DFT results

Crystal & Space group & System & Method & Remark & Result \\
\hline
URh2Ge2 & Fmmm & - & hybrid DFT (HSE06) & - & N(E) within ~0.4 eV of E$_{F}$ 0.436 states/eV per atom; largest local magnetic moment (spin contribution) 2.625 μB \\
simple hexagonal Si & P6/mmm & started as P6/mmm & HSE12 & - & N(E) within ~0.4 eV of E$_{F}$ 0.278 states/eV per atom \\
P$_{4}$Se$_{3}$ & R$\bar{3}$m & - & r2SCAN+D3(BJ) & - & N(E) within ~0.4 eV of E$_{F}$ 0.107 states/eV per atom \\
Zr2NbSn2Se10 & P3m1 & - & rev-vdW-DF2 & - & N(E) within ~0.4 eV of E$_{F}$ 0.249 states/eV per atom \\
AlInBi4Se8 & P2/m & +1% uniaxial strain along [100] & DFT (r2SCAN) & - & N(E) within ~0.4 eV of E$_{F}$ 0.355 states/eV per atom; energy difference ΔE with respect to the unstrained lattice 0.313 meV/atom; stress along the uniaxial loading direction (positive for tension) 0.352 GPa \\
HfTaW$_{2}$O$_{8}$ & C2/m & at the lattice parameters of HfTaTi$_{2}$O$_{8}$ & DFT (r2SCAN) & doubtful: the cells may be in different spin or electronic states, so their differences needn't come from the stated change & N(E) within ~0.4 eV of E$_{F}$ 0.661 states/eV per atom \\
SnCdGe$_{2}$As$_{4}$ & P1 & - & BEEF-vdW & - & N(E) within ~0.4 eV of E$_{F}$ 0.224 states/eV per atom \\
CrMoP2 & P-3m1 & - & vdW-DF-cx & - & N(E) within ~0.4 eV of E$_{F}$ 0.561 states/eV per atom \\